Simulation summary

HSE06 predicts that the (11-20) face of intermetallic MgCu2In (space group No. 194) (10.9 Å film) (remark: doubtful: it includes the strain energy of another functional's geometry) has a surface energy of 1.08 J/m². BLYP gives the (101) surface of ZnAl2Se4 (space group I-42m) (9.7 Å film) (remark: doubtful: it includes the strain energy of another functional's geometry) a surface energy of 0.44 J/m². HSE06 gives the (110) face of intermetallic Pt5Au (space group No. 123) (9.9 Å film) (remark: doubtful: it includes the strain energy of another functional's geometry) a surface energy of 1.86 J/m². PBEsol predicts that the (010) face of manganese iron sulfide MnFeS3 (space group No. 11) (11.3 Å film) (remark: doubtful) has a surface energy of 0.69 J/m². BEEF-vdW gives the (11-20) surface of Sb4Te3 (space group R-3m) (6.5 Å film) a surface energy of 0.40 J/m². CHGNet 0.3.0 (machine-learned potential) gives the (001) face of barium molybdenum oxide Ba2MoO4 (space group No. 139) (6.7 Å film) a surface energy of 0.26 J/m². r2SCAN+SOC predicts that the (0001) face of intermetallic Ir2Pt (space group No. 164) (13.4 Å film) has a surface energy of 2.68 J/m². r2SCAN+rVV10 predicts that the (110) surface of Ir4Ni5 (space group I4/mmm) (5.5 Å film) has a surface energy of 3.15 J/m². PBEsol gives the (001) face of intermetallic Sr4IrPd (space group No. 15) (6.4 Å film) a surface energy of 0.38 J/m². mBEEF predicts that the (010) face of rubidium gold oxide Rb4Au2O (space group No. 12) (10.8 Å film) (remark: doubtful: it includes the strain energy of another functional's geometry) has a surface energy of 0.21 J/m². r2SCAN gives the (10-10) face of In2AlPAs2 (space group No. 164) (6.7 Å film) a surface energy of 0.43 J/m². r2SCAN predicts that the (100) face of barium uranium copper oxide Ba2UCuO6 (space group No. 87) (11.4 Å film) has a surface energy of 1.02 J/m². SevenNet-0 (machine-learned potential) predicts that the (100) face of AgPS (space group No. 62) (11.8 Å film) has a surface energy of 0.15 J/m². HISS gives the (10-10) surface of TiNi3Zn2 (space group P-3m1) (3.5 Å film) (remark: doubtful: it includes the strain energy of another functional's geometry) a surface energy of 1.95 J/m². PET-OMat-S (machine-learned potential) predicts that the (110) face of intermetallic Mg4IrCu (space group No. 123) (9.1 Å film) has a surface energy of 1.12 J/m². PBEsol predicts that the (100) face of intermetallic Sr2Pd2Ga (space group No. 43) (7.6 Å film) has a surface energy of 0.95 J/m². WC gives the (001) face of intermetallic Sr4RhPt (space group No. 15) (8.3 Å film) (remark: doubtful: it includes the strain energy of another functional's geometry) a surface energy of 0.87 J/m². HSE12 gives the (001) face of intermetallic Y3Fe4Ga4 (space group No. 217) (10.9 Å film) (remark: doubtful: it includes the strain energy of another functional's geometry) a surface energy of 1.37 J/m². PBEsol gives the (100) surface of BaSrMg2Bi4 (space group I4mm) (11.6 Å film) a surface energy of 0.66 J/m². PBEsol gives the (110) face of intermetallic RhNiZn2 (space group No. 225) (8.2 Å film) a surface energy of 1.88 J/m². MACE-MPA-0 (machine-learned potential) predicts that the (110) face of intermetallic Ta3Ru4Al (space group No. 123) (6.5 Å film) has a surface energy of 2.04 J/m². PBEsol gives the (010) face of InAl4As2Sb3 (space group No. 8) (8.5 Å film) a surface energy of 0.58 J/m². PBEsol gives the (110) surface of BiAsSe (space group Pnma) (8.7 Å film) a surface energy of 0.34 J/m². r2SCAN gives the (110) face of intermetallic Ag9Cu (space group No. 47) (4.6 Å film) a surface energy of 0.95 J/m². r2SCAN gives the (010) surface of HgZnSe2 (space group Cm) (6.2 Å film) a surface energy of 0.31 J/m². PBEsol gives the (001) surface of Sc2Ta3C4 (space group C2/m) (20.6 Å film) a surface energy of 1.77 J/m². HISS predicts that the (010) surface of Cu2SnS3 (space group Fdd2) (5.7 Å film) (remark: doubtful: it includes the strain energy of another functional's geometry) has a surface energy of 0.53 J/m². optB88-vdW predicts that the (11-20) face of sodium mercury phosphide Na4HgP2 (space group No. 166) (12.4 Å film) (remark: doubtful: it includes the strain energy of another functional's geometry) has a surface energy of 0.50 J/m². SCAN gives the (11-20) surface of MgHgTe2 (space group P3m1) (9.2 Å film) (remark: doubtful: it includes the strain energy of another functional's geometry) a surface energy of 0.23 J/m². HSE06 predicts that the (001) face of yttrium silver tin telluride YAgSnTe3 (space group No. 11) (9.4 Å film) has a surface energy of 0.27 J/m². r2SCAN predicts that the (100) face of intermetallic CaRhPtGa2 (space group No. 129) (6.4 Å film) has a surface energy of 1.29 J/m². rev-vdW-DF2 predicts that the (11-20) face of intermetallic TiZnGa (space group No. 187) (4.2 Å film) (remark: doubtful: it includes the strain energy of another functional's geometry) has a surface energy of 1.44 J/m².